Computed values

compound & space group & method & result \\
\hline
NiGe & P63/mmc & r²SCAN & mean Bader charge (Ni) -0.21 e; mean Bader charge (Ge) 0.21 e \\
ordered Ba$_{0.5}$Ca$_{0.5}$O & Pnma & r²SCAN & bulk over shear modulus 2.15; longitudinal sound speed 5.23 km/s; transverse sound speed 2.80 km/s; mean sound speed 3.13 km/s; Debye temperature 358 K; minimum lattice thermal conductivity 0.89 W/(m K) \\
Zn$_2$Pt$_3$O$_8$ & C2/m & r²SCAN & gap slope with pressure 13.3 meV/GPa; theoretical gap slope with log volume -1.77 eV; theoretical least direct gap slope with log volume -1.39 eV; hydrostatic bulk modulus 134 GPa \\
NH$_4$Be$_2$(BO$_3$)F$_2$ & R3 & r2SCAN with spin–orbit coupling & valence spin splitting 13 meV; conduction spin splitting 0.00 meV \\
KCoO$_2$ & P4/nmm & HSE & theoretical band gap 3.2 eV \\
Nb$_2$Ru$_5$B$_2$Sb & P4/mbm & r²SCAN & plasma frequency 2.72 eV; rms Fermi velocity 4.44 ×10⁵ m/s; resistivity times mean free path 31.2 ×10⁻¹⁶ Ω m²; lowest plasma frequency 1.18 eV; highest plasma frequency 4.40 eV; resistivity times mean free path along best axis 12.6 ×10⁻¹⁶ Ω m² \\
Ba$_2$Pt$_4$Ga$_3$Si & P$\bar{4}$m2 & r²SCAN & interband ε2 (3 eV) 7.9; interband ε2 (5 eV) 5.9 \\
CoPt$_3$Te$_8$ & C2/m & r2SCAN+rVV10 & reflectance (450 nm) 57 %; reflectance (550 nm) 61 %; reflectance (633 nm) 58 %; reflectance (650 nm) 58 % \\
CoRh$_4$Zn$_2$Ge & P4/mmm & r²SCAN & log moment slope with log volume 0.36; hydrostatic bulk modulus 210 GPa \\
BaRhAgSb$_2$ & P4/nmm & r2SCAN+rVV10 & unscreened plasma energy of free electrons 4.29 eV; least unscreened plasma energy over polarisations 2.81 eV; lowest plasmon 11.82 eV; plasmonic quality −ε1/ε2 at 633 nm 0.18; sunlight absorbed by an opaque piece 49 %; daylight through a 10 nm film 53 % \\
C8H3Br2NO2 & P-1 & r2SCAN+rVV10 & volume 13 Å³/atom \\
Pd7CuAs2 & I4/mmm & r²SCAN & volume 16 Å³/atom \\